DFT results

With revPBE, we obtain for NiTlSb2 (P-4m2, #115) a near-Fermi-level density of states (DOS, window half-width ≈ 0.2 eV) of 0.424 states/eV per atom and a Fermi velocity averaged over the Fermi surface of 4.389 10⁵ m/s.
With DFT-LDA, we obtain for Pb4As (I4/mmm, #139) a near-Fermi-level density of states (DOS, window half-width ≈ 0.2 eV) of 0.488 states/eV per atom.